First-principles data

Q: What does r2SCAN molecular dynamics give for the recoil ejection of HfF from the surface of fluorinated monoclinic HfO2(001), with 7.6 bridging F per nm², then modified (O replaced by 2 F: 0.9 per nm²) (kick along the outward normal to the group HfF as a whole with ligands that it shared with its neighbours, which has 5 Hf-O, 1 Hf-F and 1 F-Hf bonds to the surface and whose Hf lies 2.23 Å below the highest atom, 1.06 nm² cell at 0 K, one trajectory after a recoil of 27.05 eV, the departing fragment being the kicked atoms with any ligands that hung on them, less any that have broken away)?
A: The surface-ward force on the departing fragment at 87.99 fs is 4.26 eV/Å, the surface-ward force on the departing fragment at 104.06 fs is 4.88 eV/Å, the surface-ward force on the departing fragment at 124.35 fs is 1.72 eV/Å, the surface-ward force on the departing fragment at 146.35 fs is -0.53 eV/Å, the surface-ward force on the departing fragment at 167.07 fs is 3.15 eV/Å and the surface-ward force on the departing fragment at 191.78 fs is 0.16 eV/Å.

Q: What does r2SCAN molecular dynamics give for the recoil ejection of Cl from the surface of (100) face of silicon, 2×1 reconstructed and covered with one hydrogen per dimer atom, after gaining 2.5 HCl units per square nanometer (kick along the outward normal to the Cl atom, which has 1 Cl-Si bond to the surface and is outermost, 1.18 nm² cell at 0 K, one trajectory after a recoil of 4.792 eV, the departing fragment being the kicked atoms with any ligands that hung on them, less any that have broken away)?
A: The surface-ward force on the departing fragment at 10.2 fs is 1.92 eV/Å, the surface-ward force on the departing fragment at 22.09 fs is 2.48 eV/Å, the surface-ward force on the departing fragment at 35.26 fs is 2.61 eV/Å, the surface-ward force on the departing fragment at 57.26 fs is 2.69 eV/Å, the surface-ward force on the departing fragment at 118.86 fs is 1.75 eV/Å and the surface-ward force on the departing fragment at 190.52 fs is 2.09 eV/Å.

Task: estimate the r2SCAN molecular dynamics result for the recoil ejection of CuH from the surface of initially clean Cu(111) surface with H at a coverage of 6.1 × 10¹⁴ cm⁻² (single trajectory, E_recoil = 5.365 eV, whole-group kick of CuH (shared ligands counted) outward along the normal, 9 Cu-Cu + 1 Cu-H + 2 H-Cu anchoring bonds, Cu depth 0.94 Å below the highest atom, 0.66 nm² cell at 0 K, departing fragment = kicked atoms + attached ligands − anything broken off).
Answer: surface-ward force on the departing fragment at 134.82 fs 0.62 eV/Å and surface-ward force on the departing fragment at 178.82 fs 0.26 eV/Å

Q: What does r2SCAN molecular dynamics give for the recoil ejection of ZnF from the surface of fluorinated wurtzite ZnO(0001), with 5.6 bridging F per nm² (collective outward surface-normal recoil of 6.233 eV on ZnF with its co-shared ligands, 3 Zn-O, 1 Zn-F and 2 F-Zn substrate bonds, Zn 1.10 Å below the highest atom, 1.08 nm² cell, 0 K, one trajectory, ejecta = kicked atoms and ligands that came along, less those that separated) (remark: may be off, as the trajectory didn't conserve energy well)?
A: The surface-ward force on the departing fragment at 14.95 fs is 3.38 eV/Å, the surface-ward force on the departing fragment at 31.02 fs is 3.21 eV/Å, the surface-ward force on the departing fragment at 51.93 fs is 2.28 eV/Å, the surface-ward force on the departing fragment at 75.93 fs is 1.17 eV/Å, the surface-ward force on the departing fragment at 111.93 fs is 0.72 eV/Å and the surface-ward force on the departing fragment at 150.93 fs is 1.03 eV/Å.

Q: What does r2SCAN molecular dynamics give for the recoil ejection of AlCl from the surface of α-Al2O3(0001) (initially bare) modified by replacing O with 2 Cl, 5.1 nm⁻² (kick along the outward normal to the group fragment of 1 Al and 1 Cl as a whole with ligands that it shared with its neighbours, which has 2 Al-O, 2 Al-Cl and 1 Cl-Al bonds to the surface and whose Al lies 4.32 Å below the highest atom, 1.37 nm² cell at 0 K, one trajectory after a recoil of 9.972 eV, the departing fragment being the kicked atoms with any ligands that hung on them, less any that have broken away) (remark: may be off, as the trajectory didn't conserve energy well)?
A: The surface-ward force on the departing fragment at 172.34 fs is 0.51 eV/Å, the surface-ward force on the departing fragment at 583.57 fs is 0.60 eV/Å, the surface-ward force on the departing fragment at 643.56 fs is 5.73 eV/Å and the surface-ward force on the departing fragment at 709.56 fs is 0.71 eV/Å.

Q: What does r2SCAN molecular dynamics give for the recoil ejection of MoN from the surface of initially clean Mo(110) surface with N at a coverage of 1.2 × 10¹⁴ cm⁻² (collective kick of the MoN unit (shared ligands in) along the surface normal, outward, 10 Mo–Mo and 3 N–Mo bonds to the surface, Mo at −1.10 Å relative to the highest atom, 0.84 nm² cell, 0 K, one 9.319 eV trajectory, departing species = kicked atoms with ligands that went along, minus any shed)?
A: The surface-ward force on the departing fragment at 14.29 fs is 6.30 eV/Å, the surface-ward force on the departing fragment at 28.73 fs is 3.71 eV/Å, the surface-ward force on the departing fragment at 46.93 fs is -3.14 eV/Å, the surface-ward force on the departing fragment at 63.65 fs is 3.00 eV/Å, the surface-ward force on the departing fragment at 83.3 fs is 4.59 eV/Å and the surface-ward force on the departing fragment at 114.18 fs is -0.54 eV/Å.

Q: What does r2SCAN molecular dynamics give for the recoil ejection of SO2 from the surface of monolayer of MoS2 to which 5.7 O per nm² have been added (3.316 eV recoil of SO2 as a whole along the outward surface normal, 2 S-O and 1 S-Mo bonds to the surface, S 1.18 Å below the highest atom, 1.40 nm² cell, 0 K, single trajectory, departing fragment = kicked atoms plus any ligands still attached, minus any atoms that broke away) (remark: may be off, as the trajectory didn't conserve energy well)?
A: The surface-ward force on the departing fragment at 18.86 fs is 4.78 eV/Å, the surface-ward force on the departing fragment at 51.03 fs is -0.14 eV/Å, the surface-ward force on the departing fragment at 102.03 fs is -0.67 eV/Å and the surface-ward force on the departing fragment at 153.03 fs is 1.95 eV/Å.

Task: estimate the r2SCAN molecular dynamics result for the recoil ejection of AlF from the surface of initially clean Al(111) surface with F at a coverage of 14.5 × 10¹⁴ cm⁻² (kick along the outward normal to the group AlF as a whole, which has 1 Al-Al and 4 Al-F bonds to the surface and whose Al lies 1.46 Å below the highest atom, 0.83 nm² cell at 0 K, one trajectory after a recoil of 8.315 eV, the departing fragment being the kicked atoms with any ligands that hung on them, less any that have broken away).
Answer: surface-ward force on the departing fragment at 134.68 fs 1.68 eV/Å, surface-ward force on the departing fragment at 170.64 fs 1.11 eV/Å and surface-ward force on the departing fragment at 222.94 fs -0.39 eV/Å